Simulation summary

Within GGA-PBEsol, Sr3Sc2O6 (I4/mmm) (+1.2% biaxial strain in the (001) plane) is found to have a wavenumber of the lowest-lying optical phonon at the Brillouin zone centre (negative if imaginary) of 54.89 cm-1, an average ε∞ of 4.082, a long-wavelength index of refraction (isotropic average) of 2.020 and a signed birefringence (nε − nω) of -0.008.
Within GGA-PBEsol, Ca2Cu2SiGe (P-6m2) is found to have a wavenumber of the lowest-lying optical phonon at the Brillouin zone centre (negative if imaginary) of 87.03 cm-1.